DFT results

lanthanum(III) oxide (La₂O₃), Ag hopping between interstitial positions, hexagonal, q = +1 by r²SCAN (remark: this method missed its lab check) => migration barrier (within the (0 0 1) plane) 0.85 eV
orthorhombic Ag₃NbSe₂S₂ (space group Cmm2, No. 35), S vacancy defect (Vac_{S}) by r²SCAN+rVV10 with HSE06 band edges => transition level above valence band (0/-1) 2.04 eV, transition level below conduction band (0/-1) 0.24 eV
triclinic Cs₂PSe₅ (space group P1̄, No. 2), (001) face, outermost layer Se, subsurface Cs by r²SCAN+rVV10 => outer atoms move out from slab middle (Se) -0.53 Å
3R-silver gallate, Ga on the Ag site (Ga_{Ag}) by HSE06 (remark: further charges may be stable) => transition level above valence band (+2/+1) 0.91 eV, transition level below conduction band (+2/+1) 1.10 eV, transition level above valence band (+1/0) 1.02 eV, transition level below conduction band (+1/0) 1.00 eV
quartz-type germanium oxide, N-Y pair (N_{O}–Y_{Ge}) by PBE0 (remark: N_O–Y_Ge can rearrange into a lower defect) => transition level above valence band (0/-1) 3.85 eV, transition level above valence band (-1/-2) 4.03 eV
beta-gallia (space group C2/m, No. 12), Ca-F pair (Ca_{Ga}–F_{O}) by r²SCAN => lowest energy found relative to the nearest pair (charge 0, 3.53 Å apart) 0.45 eV, lowest energy found relative to the nearest pair (charge 0, 3.65 Å apart) 0.56 eV, lowest energy found relative to the nearest pair (charge 0, 4.4 Å apart) 0.55 eV
monoclinic silver zinc phosphate (AgZnPO₄) (space group P2₁/c, No. 14), Zn on the Ag site (Zn_{Ag}), in the growth that favours it most by r²SCAN with HSE06 band edges (remark: further charges may be stable) => formation energy with Fermi level in mid gap 1.04 eV
monoclinic NaPbB₅O₉ (space group P2₁/c, No. 14), O vacancy defect (Vac_{O}), site 4e at 0.43 0.63 0.73 by DD-RSH-CAM (remark: further charges may be stable) => transition level above valence band (+2/0) 4.89 eV, transition level below conduction band (+2/0) 2.96 eV